{"compound": "Ba3Pd2Bi3", "space_group": "Cmcm", "method": "r2SCAN+rVV10", "mean atomic volume [Å3/atom]": 31.4}